Computed values

trigonal Ga3FeN4 (space group P3m1, #156) by r²SCAN → magnetic moment 0.00 μB/atom
CuVO2 (space group C2/m) by r2SCAN+U (remark: the magnetic order is undecided) → magnetic moment 0.00 μB/atom
trigonal Cr4Ti5 (space group P-3m1, #164) by r²SCAN → magnetic moment 0.00 μB/atom
orthorhombic Sn5Fe3La2 (space group Pmma, #51) by r²SCAN (remark: the magnetic order is undecided) → magnetic moment 0.81 μB/atom
K3CoO2 (space group Pnma) by r²SCAN → magnetic moment 0.00 μB/atom
delafossite NbCuN2 by r2SCAN+rVV10 → magnetic moment 0.00 μB/atom
Ni4Pd4H (space group C2/m) by r²SCAN → magnetic moment 0.49 μB/atom
monoclinic La2SbO5 (space group Pc, #7) by r2SCAN+rVV10 → magnetic moment 0.00 μB/atom
orthorhombic CoMn3Sb5 (space group Cmc2_1, #36) by r2SCAN+rVV10 (remark: the magnetic order is undecided) → magnetic moment 0.00 μB/atom
cubic Bi3GdO6 (space group Pa-3, #205) by r2SCAN+rVV10 (remark: the magnetic order is undecided) → magnetic moment 0.70 μB/atom
monoclinic VFeSiO5 (space group C2/c, #15) by r2SCAN+U → magnetic moment 0.38 μB/atom
monoclinic BiSb2S5 (space group C2/m, #12) by r2SCAN+rVV10 → magnetic moment 0.00 μB/atom